Computed values

formula, system, functional, remark, result
am-InGaZnO4, "O atom (of a hydroxyl; neighbours In at 2.05 Å (which has 6 O), In at 2.12 Å (6 O); H at 0.978 Å; 0.98 Å from the defect) at interstitial H (charge +1; as a hydroxyl; nearest metals Ga at 2.3 Å, In at 2.5 Å, Zn at 2.5 Å, In at 2.8 Å and In at 3.4 Å)", r2SCAN meta-GGA, "not checked against measurements; a learned potential made the glass; includes a lasting rearrangement of the glass; without the cell's charged background, about 0.2 eV higher per unit of positive charge; with the core hole its sign may differ", "initial-state O 1s core-level binding energy shift relative to the O average in the defect-free film -0.13 eV; ΔE_B(O 1s, initial state) with respect to the same site in the defect-free cell 0.02 eV"
amorphous ternary oxide containing indium and gallium in a mole ratio of 1 to 1, "Ga atom (bonded to 4 O; 3.92 Å from the defect) at an O vacancy holding one H (charge -1; as H on metal; the missing O was bonded to 3 In and 1 Ga; nearest metals Ga at 1.5 Å, In at 2.4 Å, In at 2.4 Å, In at 2.5 Å and Ga at 3.6 Å)", LAK on r²SCAN geometries, "such values missed their lab check; a learned potential made the glass; it may ionize in a larger cell; metals trap two of the electrons, and in HSE06 such forms are almost never as stable as charge +1", ⁷¹Ga quadrupole coupling C_Q (eQV_zz/h) 18.3 MHz
"N-substituted t-phase HfO2 (space group P42/nmc), 3.12% of anion sites N, 1.56% of O sites vacant for charge compensation", "sharing the in-plane lattice of the polar phase's (001) film at 0% biaxial strain, in the orientation where its own energy is lowest, Hf32O61N2 computational cell", DFT (PBEsol), "the same calculation in r2SCAN+rVV10 missed its lab check; the tetragonal cell is distorted, and is tetragonal only on average", "energy difference from the polar Pca2_1 film, E − E_film(Pca2_1) 56.3 meV per formula unit"
In_i in amorphous LaAlO3, "charge q = +3, average of all cells", r2SCAN meta-GGA, not checked against measurements; a learned potential made the glass; a lower path may be missing, "migration energy barrier to a distance of 10 Å, referenced to the lowest site 3.44 eV"
oxygen vacancy with incorporated hydrogen near the interface between amorphous Al2O3 and the amorphous SiO2 beneath it, "2.6 Å deep in a-Al2O3, measured from interface 1", HSE06 hybrid DFT, one site in one model, "total spin magnetic moment (q = 0) 1 μ_B; d(H–Al), shortest bond of the H atom, q = 0 1.602 angstrom; IAO partial charge on H (charge state 0) -0.23 e; Hirshfeld spin on the main spin-bearing atom, Al, q = 0 0.54 μ_B"
vacuum-separated Hf0.5Zr0.5O2 (001) slab containing 6 cation planes and constructed from the non-centrosymmetric orthorhombic structure (space group Pca2_1), "polar c axis, alternate Hf and Zr layers, 1 × 2 in-plane cell, OH⁻/H⁺ passivation (2 of each, OH⁻ on the positive face, H⁺ on the negative face), 2 Nd-for-Hf substitution and 1 O vacancy per 53 Å² cell, dopants in the outermost cation plane at the negative face", r²SCAN+rVV10, this method missed its lab check; the doped film is only metastable with the dopants in the middle; includes a rearrangement of a face with the dopants in the middle, "segregation energy relative to the film centre, negative if favourable -0.628 eV per Nd"
diffusion of the pair of substitutional S and a vacancy on Si sites in bulk C11b MoSi2, -, DFT (PBEsol), not checked against measurements, migration energy 1.12 eV
Ir(111) with one fcc-bound O atom per four top-layer Ir atoms (2×2 periodicity), "surface Ir atom (bonded to 9 Ir, and to Cl of the adsorbate; 1.2 Å below the adsorbate-free surface's top heavy atom) beside intact adsorbed AlMeCl2, areal coverage of 0.98 per square nanometer", r²SCAN ΔSCF on r²SCAN+rVV10 geometries, "its lab check passed, but had no case like this; at best metastable, as a reacted form is lower", Ir 4f7/2 core-level binding energy relative to E_F (calibrated against one experimental peak) 60.44 eV; ΔBE(Ir 4f7/2) vs. the substrate peak -0.37 eV; initial-state contribution to the substrate-referenced iridium 4f7/2 binding-energy shift -0.42 eV; final-state relaxation term in BE(Ir 4f7/2) − BE(substrate Ir 4f7/2) 0.05 eV
S-vacancy–2H complex near the interface of an amorphous HfO2 overlayer on monolayer MoS2, d = 1.5 Å from interface 1 into ML MoS2, HSE06+D3(BJ), one site in one model; its depth differs with its charge, "total spin magnetic moment (q = 0) 2 μ_B; Hirshfeld spin on the main spin-bearing atom, Mo, q = 0 0.66 μ_B"
bare Mo(110) slab, "surface Mo atom (bonded to 10 Mo, and to Ge of the adsorbate; level with the adsorbate-free surface's top heavy atom) beside reacted GeCl4 (split into Ge (on Mo) and 4 × Cl (on Mo)), areal coverage of 0.89 per square nanometer", r²SCAN+rVV10, other products may be lower, lower end of the Mo–Mo bond-length range 2.62 angstrom; Mo-Mo bond length (max) 3.27 angstrom; substrate–adsorbate bond distance d(Mo–Ge) 2.49 angstrom
a-SiO2/a-InGaZnO4 stack, "O vacancy (charge +2; 3.2 Å into the amorphous SiO2 from the interface; nearest its centre are O at 2.5 Å, Si at 2.8 Å and O at 3.0 Å) in a stack", PBEsol on HSE06 geometries, atoms' shifts narrowly missed their lab check; one small model of the interface; includes a wider rearrangement of the stack; atoms move off their sites, defect-induced initial-state O 1s CLS of a single atom at 3.2 Å from the centre of the defect 0.40 eV; defect-induced initial-state O 1s CLS of a single atom at 3.3 Å from the centre of the defect 1.12 eV; defect-induced initial-state Si 2p CLS of a single atom at 3.3 Å from the centre of the defect 1.00 eV; defect-induced initial-state O 1s CLS of a single atom at 3.6 Å from the centre of the defect 0.67 eV; defect-induced initial-state Si 2p CLS of a single atom at 3.6 Å from the centre of the defect 0.87 eV; defect-induced initial-state Si 2p CLS of a single atom at 3.7 Å from the centre of the defect 1.30 eV
"unsupported w-GaN(10-10) film (P6_3mc, 6 cation layers)", "1 Al (on Ga) per 33 Å² 2×1 cell, clean faces, dopants in the first cation layer", one-shot HSE06 on r²SCAN+rVV10 orbitals and geometries, not checked against measurements, solution energy (taking up wurtzite AlN and giving off wurtzite GaN) -0.042 eV per Al